Calculated properties

Calculations on the reaction Ru(PhEt)(chd)(g) + 22 O3(g) → Ru(s) + C6H6(g) + 8 CO2(g) + 22 O2(g) + 6 H2O(g) (PhEt: ethylbenzene, chd: 1,3-cyclohexadiene) with optB88-vdW//rev-vdW-DF2 (remark: this method missed its lab check, putting depositions too far uphill) yield a ΔEel for the reaction of -76.03 eV, a reaction free energy at 200 °C with each gas at 1 bar of -85.49 eV, a reaction free energy at 300 °C with each gas at 1 bar of -87.53 eV and a reaction free energy at 400 °C with each gas at 1 bar of -89.52 eV.
With r²SCAN+rVV10//rev-vdW-DF2, we obtain for the reaction Ir(cod)Cp(g) + 26 HCOOH(g) → Ir(s) + 39 CO(g) + 43/2 H2(g) + 13 H2O(g) (cod: 1,5-cyclooctadiene) (remark: this method missed its lab check, putting depositions too far uphill) a ΔEel for the reaction of 45.11 eV, a reaction free energy at 200 °C with each gas at 1 bar of 6.79 eV, a reaction free energy at 300 °C with each gas at 1 bar of 0.17 eV and a reaction free energy at 400 °C with each gas at 1 bar of -6.46 eV.
Calculations on the reaction Mo(CH2CHCH2)4(g) + (CH3)2NNH2(g) → Mo(s) + 11/3 CH3CHCH2(g) + CH3NCH2(g) + HCN(g) with RPBE//rev-vdW-DF2 (remark: this method missed its lab check, putting depositions too far uphill) yield a ΔEel for the reaction of -1.76 eV, a reaction free energy at 200 °C with each gas at 1 bar of -5.53 eV, a reaction free energy at 300 °C with each gas at 1 bar of -6.25 eV and a reaction free energy at 400 °C with each gas at 1 bar of -6.96 eV.
With optB88-vdW//rev-vdW-DF2, we obtain for the reaction 1/2 [RhCl(PF3)2]2(g) + 1/4 [AlH(CH3)2]2(g) → Rh(s) + 1/2 Al(CH3)Cl2(g) + 2 PF3(g) + 1/2 CH4(g) (remark: this method missed its lab check, putting depositions too far uphill) a ΔEel for the reaction of -0.17 eV, a reaction free energy at 200 °C with each gas at 1 bar of -1.96 eV, a reaction free energy at 300 °C with each gas at 1 bar of -2.31 eV and a reaction free energy at 400 °C with each gas at 1 bar of -2.65 eV.
With RPBE//rev-vdW-DF2, we obtain for the reaction 1/2 [CoCl2]2(g) + 3 SiH3N(CH3)2(g) → CoSi2(s) + 3 CH3NCH2(g) + SiCl2(g) + 6 H2(g) (remark: this method missed its lab check, putting depositions too far uphill) a ΔEel for the reaction of 1.83 eV, a reaction free energy at 200 °C with each gas at 1 bar of -2.60 eV, a reaction free energy at 300 °C with each gas at 1 bar of -3.36 eV and a reaction free energy at 400 °C with each gas at 1 bar of -4.14 eV.
Calculations on the reaction Ni(acac)2(g) + SiH2Cl2(g) → NiSi(s) + 3 C2H2(g) + 4 CO(g) + 4 H2(g) + 2 HCl(g) (acac: acetylacetonate) with RPBE//rev-vdW-DF2 (remark: this method missed its lab check, putting depositions too far uphill) yield a ΔEel for the reaction of 12.12 eV, a reaction free energy at 200 °C with each gas at 1 bar of 3.07 eV, a reaction free energy at 300 °C with each gas at 1 bar of 1.48 eV and a reaction free energy at 400 °C with each gas at 1 bar of -0.11 eV.
With rev-vdW-DF2, we obtain for the reaction NiCp2(g) + 4 SiH2I2(g) → NiSi2(s) + 2 CpH(g) + 2 SiI4(g) + 3 H2(g) (remark: this method missed its lab check, putting depositions too far uphill) a ΔEel for the reaction of -2.34 eV, a reaction free energy at 200 °C with each gas at 1 bar of -3.03 eV, a reaction free energy at 300 °C with each gas at 1 bar of -3.18 eV and a reaction free energy at 400 °C with each gas at 1 bar of -3.33 eV.